Computed values

When CaMnF₆ in R3̄ ([0001] axis strained uniaxially by -4.5%) is calculated with DFT-PBEsol, the magnetic moment per atom is 0.38 μB per atom.
When Sb₂CrO₂Se₃ in I4/mmm is calculated with DFT-HSE06, the magnetic moment per atom is 0.37 μB per atom.
We ran SCAN on MgVFe₄ in F4̄3m (remark: doubtful) and found that its magnetic moment per atom is 1.17 μB per atom.
We ran DFT-HSE06 on FePtNi₄ in P2/m and found that its magnetic moment per atom is 1.21 μB per atom.
When Mn₂PtGe in P4/mmm ([100] axis strained uniaxially by -2.4%) is calculated with HSE12, the magnetic moment per atom is 2.17 μB per atom.
When SrMn₂Sb₂ in P3̄m1 is calculated with MS-B86bl (remark: not the ground state; doubtful: it relaxed to a cell whose proportions differ from the given one's by over 8%), the magnetic moment per atom is 1.96 μB per atom.
We ran DFT-HSE06 on Zr₂Cu₃Ga in R3̄m and found that its magnetic moment per atom is 0.47 μB per atom.
When V₂Co₃ in I4/mmm is calculated with DFT-r2SCAN, the magnetic moment per atom is 0.42 μB per atom.
We ran r2SCAN+rVV10 on Hf2CrN in P63/mmc (remark: not the ground state) and found that its magnetic moment per atom is 0.61 μB per atom.
When Mn₂Ge in P6₃/mmc is calculated with OFR2, the magnetic moment per atom is 1.46 μB per atom.
When MgMnAl in Pmmm is calculated with DFT-PBEsol, the magnetic moment per atom is 0.76 μB per atom.
When FeCo3Al2 in P4/mmm is calculated with HSEsol, the magnetic moment per atom is 0.92 μB per atom.
We ran optPBE-vdW on LiOsCl₆ in P1̄ and found that its magnetic moment per atom is 0.00 μB per atom.
When MnNi₃ in R3̄m is calculated with r2SCAN+rVV10, the magnetic moment per atom is 1.38 μB per atom. Measurements on MnNi3 (Cu3Au type, Pm-3m) find a saturation moment per atom of 1.1 μB (0 K, ordered state).
We ran DFT-PBEsol on PrAuSn in P6₃mc (cell parameters taken from PrAuGe) and found that its magnetic moment per atom is 0.70 μB per atom.
We ran DFT-r2SCAN on Co2NiAl2 in R3m and found that its magnetic moment per atom is 0.53 μB per atom.
We ran DFT-r2SCAN on GeRu₂O₆ in P3̄1m and found that its magnetic moment per atom is 0.24 μB per atom.
We ran AM05+U+SOC on EuNi₃ in R3̄m and found that its magnetic moment per atom is 1.66 μB per atom.
When K₂MoF₅ in P4/mmm is calculated with r2SCAN+SOC (remark: not the ground state), the magnetic moment per atom is 0.37 μB per atom.
When Zr₄FePd in P4/mmm is calculated with DFT-r2SCAN, the magnetic moment per atom is 0.20 μB per atom.
When HgNi in Pm3̄m (cell parameters taken from AuNi) is calculated with r2SCAN+SOC, the magnetic moment per atom is 0.00 μB per atom.
When MnGaGe in P4/nmm (biaxial ε_∥ = -3.6%, (100) plane) is calculated with DFT-PBEsol, the magnetic moment per atom is 0.52 μB per atom. Experiment gives unstrained MnGaGe (Cu2Sb type, P4/nmm) a saturation moment per atom of 0.553 μB.
When Fe₂Al₃ in P3̄m1 is calculated with SCAN, the magnetic moment per atom is 0.00 μB per atom.
When Nd₃SrN in Pm3̄m is calculated with HISS (remark: doubtful: the cells may be in different spin or electronic states, so their differences needn't come from the stated change), the magnetic moment per atom is 2.26 μB per atom.
When PtCoSi in F4̄3m (cell parameters taken from PtPdSi) is calculated with DFT-PBEsol, the magnetic moment per atom is 0.00 μB per atom.
When MnCd₃Se₄ in P4̄2m is calculated with HISS, the magnetic moment per atom is 0.00 μB per atom.
We ran DFT (LDA) on FeCo₄ in R3̄m (cell parameters taken from IrCo₄) and found that its magnetic moment per atom is 1.81 μB per atom. Measurements on unstrained Fe0.2Co0.8 (alloy) find a saturation moment per atom of 1.95 μB.
When Fe2BiSbO8 in Immm (+1.6% uniaxial strain along [100]) is calculated with DFT-HSE06, the magnetic moment per atom is 0.00 μB per atom.
When antiperovskite Mn4N in Pm-3m (+0.5% uniaxial strain along [001]) is calculated with r2SCAN+SOC, the magnetic moment per atom is 2.82 μB per atom. Experiment gives unstrained Mn4N (Pm-3m) a saturation moment per atom of 0.24 μB (0 K, magnetization).
When Co4Al3Si in Im-3m is calculated with DFT-r2SCAN, the magnetic moment per atom is 0.21 μB per atom.
We ran HISS on vanadium disulfide in R3m ([11̄00] axis strained uniaxially by -2.4%) and found that its magnetic moment per atom is 0.33 μB per atom.
When RhAg₅ in P4/mmm is calculated with DFT (LDA), the magnetic moment per atom is 0.05 μB per atom.